{"formula": "amorphous Ta2O5 with 4.7 OH per nm²", "case": "reaction O-H* + O-Zr(C5H5)(NMe2)2* → (O)2Zr(C5H5)(NMe2)* + HNMe2 (later ligand exchange; following O-H* + ZrCp(NMe2)3 → O-Zr(C5H5)(NMe2)2* + HNMe2; the grafted Zr is bonded to one O of the surface; one surface proton has also moved), 1.27 nm² cell", "xc": "r2SCAN+rVV10", "remark": "one patch of a glass that a learned potential made; the saddle covers only a later part of the step; the saddle may be that of another motion; the starting surface has a lower form", "TS distance between the H and N atoms that become bonded [Å]": 1.03, "TS distance between the Zr and O atoms that become bonded [Å]": 3.28, "d(O–H) at the TS (bond cleaved) [Å]": 1.98, "d(Zr–N) at the TS (bond cleaved) [Å]": 2.35, "lower limit of the transition-state imaginary frequency [cm-1]": 37}
{"formula": "β-Si3N4(0001) with 6.0 surface NH2 and 6.0 surface NH species per square nanometre", "case": "reaction N-H* + Ni(iPr-amd)2 → N-Ni(iPr-amd)* + HiPr-amd (first ligand exchange; iPr-amd = N,N'-diisopropylacetamidinato), 1.50 nm² surface cell", "xc": "r2SCAN+rVV10", "TS distance between the H and N atoms that become bonded [Å]": 1.27, "TS distance between the Ni and N atoms that become bonded [Å]": 2.19, "d(N–H) at the TS (bond cleaved) [Å]": 1.32, "TS bond length of the shorter of the two Ni–N bonds that are cleaved [Å]": 2.05, "TS bond length of the longer of the two Ni–N bonds that are cleaved [Å]": 3.05, "lower limit of the transition-state imaginary frequency [cm-1]": 992}
{"formula": "hydroxylated m-ZrO2(-111) surface with 4.5 nm⁻² of bridging OH", "case": "reaction O-H* + Ta(NMe2)5 → O-Ta(NMe2)4* + HNMe2 (first ligand exchange), 1.33 nm² supercell", "xc": "r2SCAN+rVV10", "saddle-point distance R(H···N) of the bond formed in the reaction [Å]": 1.59, "saddle-point distance R(Ta···O) of the bond formed in the reaction [Å]": 2.17, "TS bond length of the scissile O-H bond [Å]": 1.05, "TS bond length of the scissile Ta-N bond [Å]": 2.22}
{"formula": "OH-functionalized amorphous SiO2 (4.1 groups/nm²)", "case": "reaction (O)2Ta(NMe2)3* + H2O → (O)2Ta(NMe2)2(OH)* + HNMe2 (co-reactant's ligand exchange; following O-H* + Ta(NMe2)5 → O-Ta(NMe2)4* + HNMe2 and then O-H* + O-Ta(NMe2)4* → (O)2Ta(NMe2)3* + HNMe2; the grafted Ta is bonded to two O of the surface), 1.45 nm² supercell", "xc": "r2SCAN+rVV10", "remark": "one patch of a glass that a learned potential made", "saddle-point distance R(H···N) of the bond formed in the reaction [Å]": 1.44, "saddle-point distance R(Ta···O) of the bond formed in the reaction [Å]": 2.24, "TS bond length of the scissile O-H bond [Å]": 1.11, "TS bond length of the scissile Ta-N bond [Å]": 2.16, "lower limit of the transition-state imaginary vibrational frequency [cm-1]": 492}